{"compound": "C at the Σ17 (530)[001] symmetric tilt boundary in bcc Mo", "system": "replacing Mo at the most compressed boundary site, coverage of one solute atom per 0.87 nm²", "method": "r2SCAN meta-GGA", "remark": "this method missed its lab check", "solute binding energy relative to an interstitial site in bulk Mo, negative if bound [eV]": -0.52}